Simulation summary

| crystal | space group | theory | B0 [GPa] |
|---|---|---|---|
| ordered PbTe0.5Se0.5 | R-3m | r2SCAN+rVV10 | 49 |
| Al6Ge4O15 | R3 | DFT (r2SCAN) | 156 |
| LaMo6Se8 | R-3 | DFT (r2SCAN) | 74 |
| Sr3Ir2O8 | P-62c | DFT (r2SCAN) | 109 |
| MgBeTi2V2O8 | P21 | r2SCAN+U | 169 |
| GeMo2 | I4/mcm | DFT (r2SCAN) | 226 |
| Tl2GeS4 | P21/c | r2SCAN+rVV10 | 22 |
| FeMoO4 (iron(II) molybdate) | P-1 | r2SCAN+U | 133 |
| double perovskite O6SbScSr2 | P2_1/c | DFT (r2SCAN) | 159 |
| HgZn2Sb3 | P21/c | DFT (r2SCAN) | 47 |
| Hg2SiTe4 | I-42m | r2SCAN+rVV10 | 29 |
| Zr5Al3 | I4/mcm | DFT (PBEsol) | 108 |
| BNbSi | Cmcm | DFT (PBEsol) | 234 |
| CsTlAg2Mn6Te8 | Pmc21 | r2SCAN+rVV10 | 19 |
| InPTi2 | P6_3/mmc | DFT (r2SCAN) | 105 |
| CoGeMg | P4/nmm | DFT (PBEsol) | 101 |
| O8Sb3Zn | Immm | DFT (r2SCAN) | 182 |
| chalcopyrite beryllium silicon nitride | - | DFT (r2SCAN) | 238 |
| MoZr4 | I4/m | DFT (r2SCAN) | 99 |
| S2Sc2Se2Te3Y2 | P2/m | DFT (r2SCAN) | 37 |
| Hf2Nb2In | P4/nmm | DFT (PBEsol) | 131 |
| Bi4Pb7Se2Te11 | C2/m | r2SCAN+rVV10 | 37 |
| TiReC2 | P63/mmc | DFT (PBEsol) | 339 |
| Br3MgNa | Pnma | DFT (r2SCAN) | 29 |